{"formula": "interstitial F at the coincidence interface of Si-terminated NiSi2(111) with O-terminated α-quartz SiO2(0001)", "case": "interfacial solute density of one atom per 0.88 nm², 7:4 surface cells in coincidence at 19.1°, SiO2 side strained by 2.4% and 2.4%", "xc": "r²SCAN", "remark": "not checked against measurements; an idealized interface, with no sites tried inside the SiO2; the partner has distorted; the conductor would break within itself first; the bare oxygen-rich face may have a lower form", "free-surface segregation energy from an interstitial site in bulk NiSi2 (negative if bound) (solute on the NiSi2 fracture surface) [eV]": -4.19}